First-principles data

crystal & space group & case & method & remark & result \\
\hline
cubic Al1 O1 Sr3 & #221 & - & hybrid DFT (HSE06) & - & K0 42 GPa \\
MoVPt2Se8 & P2 & - & hybrid DFT (HSE06) & doubtful & largest local spin magnetic moment μ_spin 1.778 Bohr magnetons \\
Ni5Cu6 & C2/m & - & DFT (PBEsol) & - & electronic density of states near the Fermi level (within about 0.4 eV) 1.228 states/eV per atom \\
monoclinic Fe2 Ni3 Pd1 Pt2 & #12 & - & hybrid DFT (HSE06) & - & electronic density of states near the Fermi level (within about 0.4 eV) 0.229 states/eV per atom; spin polarisation near the Fermi level -22.05 %; largest local spin magnetic moment μ_spin 3.606 Bohr magnetons \\
SrYCuSe3 & Cmcm & Mn substituting for Cu, 1 in 6 & DFT (r2SCAN) & - & cell parameter a 4.095 Å; b-axis lattice constant 13.59 Å; unit cell dimension c 10.63 Å; mean dopant–neighbour distance over the 4 closest atoms 2.506 Å; relative change in mean atomic volume 0.586 % \\
orthorhombic Ir6 Mo5 Ta1 & #25 & - & DFT (PBEsol) & - & E_f -0.38 eV per atom \\
orthorhombic In4 Ir2 Y5 & #55 & In_Ir^{0}, 44-atom cell & vdW-DF2 & - & electronic density of states near the Fermi level (within about 0.4 eV) 0.593 states/eV per atom \\
Pd1 Sr2 & - & (001)-oriented film, about 10 Å thick & hybrid DFT (HSE06) & doubtful: this k-mesh is coarse for a metal & WF 2.39 eV \\
orthorhombic Cu2 Fe1 Pt3 & #65 & - & PET-OMat-S (machine-learned potential) & - & volume 13.9 Å³/atom \\
rhombohedral Ag1 F2 Ni1 & #166 & - & hybrid DFT (HSE06) & - & largest local spin magnetic moment μ_spin 1.779 Bohr magnetons \\
tetragonal Co1 Ni1 Pt4 & #123 & - & PET-OMat-S (machine-learned potential) & - & Voigt–Reuss–Hill shear modulus 83.56 GPa; Hill-averaged Young's modulus 221.0 GPa; C11 367.1 GPa; C12 118.1 GPa; C13 161.2 GPa; C33 263.4 GPa \\
tetragonal ordered Hf0.8Ti0.2Zn & #123 & (101) face, 6.3 Å film & DFT (r2SCAN) & - & γ_surf 2.15 J/m² \\
orthorhombic N3 Ta1 Zr1 & #62 & (100) face, 11.4 Å film & r2SCAN+D3(BJ)-ATM & - & E_vac − E_CBM 5.09 eV \\
monoclinic P4 V1 & #12 & - & hybrid DFT (HSE06) & - & computed VBM–CBM gap 0.00 eV \\
orthorhombic Ag1 Au8 In2 & #71 & (001) face, 17.7 Å film & WC & - & WF 4.49 eV \\
monoclinic Ga1 In4 P1 Sb4 & #8 & V_Sb^{0} (site 4 of 4), 30-atom cell, from the pure elements & DFT (PBEsol) & - & defect formation energy 2.37 eV \\
Zr5NbAu2 & P-4m2 & - & DFT (LDA) & - & electronic density of states near the Fermi level (within about 0.4 eV) 0.942 states/eV per atom \\
tetragonal Al1 Ca4 Zn1 & #123 & (110) face, 5.2 Å film & DFT (r2SCAN) & - & average nearest-neighbor distance 3.041 Å; separation of the film's two opposite outermost atomic planes 2.789 Å; separation of the closest pair of atoms 3.001 Å \\
rhombohedral Ag1 Br3 & #166 & (11-20) face, 6.3 Å film & DFT (r2SCAN) & - & E_vac − E_CBM 5.50 eV \\
InSbTe3 & Pnma & sheet, 2 layers & BEEF-vdW & - & electron band mass 0.32 m_0 \\
Hf2TaIr & P4/mmm & - & HISS & - & electronic density of states near the Fermi level (within about 0.4 eV) 0.549 states/eV per atom \\
monoclinic Mo8 Nb1 W2 & #12 & (110) face, 8.3 Å film & r2SCAN+SOC & doubtful: it includes the strain energy of another functional's geometry & γ_surf 3.41 J/m² \\
Cd2ZnSe3 & - & (110) film, about 8 Å thick ({21-30} on the underlying hexagonal axes) & DFT (PBEsol) & - & E_vac − E_CBM 4.14 eV \\
Sc5CoGa4 & P4/mmm & (110) surface, 6.8 Å film & SevenNet-l3i5 (machine-learned potential) & - & γ_surf 0.98 J/m² \\
tetragonal La4 Mg3 Y1 & #123 & Sr_Y, 1 in 4 & OFR2 & - & electronic density of states near the Fermi level (within about 0.4 eV) 1.240 states/eV per atom \\
Au3CuIn & P21/c & (001) surface, 4.2 Å film & PET-MAD-S 1.6 (machine-learned potential) & - & γ_surf 0.84 J/m² \\
hexagonal Au1 N2 Sb1 Ti4 & #187 & V_Sb^{0}, 32-atom cell & OFR2 & - & electronic density of states near the Fermi level (within about 0.4 eV) 0.673 states/eV per atom \\
tetragonal Ag2 Co3 Cu2 & #107 & (100) face, 5.3 Å film & DFT (r2SCAN) & doubtful: it includes the strain energy of another functional's geometry & γ_surf 1.53 J/m² \\
Ti3Pd4 & R-3 & - & DFT (r2SCAN) & - & cell parameter a 11.82 Å; unit cell dimension c 5.392 Å \\
rhombohedral Cd5 Hg1 S1 Se5 & #146 & V_Se^{0} (site 3 of 3), 24-atom cell, from the pure elements & SevenNet-0 (machine-learned potential) & - & defect formation energy 2.12 eV \\
SnPtO4 & P2/m & neutral Sn vacancy, 24-atom cell & hybrid DFT (HSE06) & - & computed largest gap near EF 0.791 eV; computed occupied-unoccupied gap 0.791 eV; largest local spin magnetic moment μ_spin 0.625 Bohr magnetons \\
CsCl-type GdCu & - & (110) face, 7.3 Å film & DFT (PBEsol) & - & WF 3.15 eV \\